With PET-OMAD-S+D3(BJ) (machine-learned potential), we obtain for Hf$_{2}$S$_{3}$Se$_{3}$Ti (P3m1) an elastic constant C$_{44}$ of 24.76 GPa.